DFT results

Hf(N(CH₃)₂) on the Hf/N-terminated HfN(100) surface was studied in rev-vdW-DF2 (remark: the program warned about an electronic state), where its net Bader charge on the adsorbate equals -0.04 e, its work function change on adsorption (one adsorbate per 1.03 nm²) equals -0.12 eV and its highest harmonic wavenumber of the adsorbate equals 2987 cm-1. gaseous RuS3 (name: ruthenium trisulfide) was studied in B2GP-PLYP-D3(BJ)//ωB97X-D3(BJ) (remark: not checked against measurements; the double hybrid and the other functionals disagree; spin-contaminated), where its adiabatic electron affinity equals 2.35 eV and its anion vertical detachment energy equals 2.19 eV. Within r²SCAN, cubic Al (Fm-3m) (under a constant hydrostatic pressure of 8 GPa, in tension along [111], other stresses relaxed, stress and strain counted from the hydrostatic state) is found to have a true tensile stress (at 15% tensile strain) of 16.7 GPa and a true tensile stress (at 17.5% tensile strain) of 18.0 GPa. Within HSE06//r2SCAN+rVV10, the reaction HCl(g) → HCl(surface, split or whole) on rearranged form of bare monoclinic HfO2(001), after adsorbing 2.8 HCl per nm² (1.05 nm² cell) (remark: not checked against measurements) is found to have a mean reaction energy (from zero up to this coverage) of -1.81 eV and a mean reaction energy (from 0.9 per nm² up to this coverage) of -1.46 eV.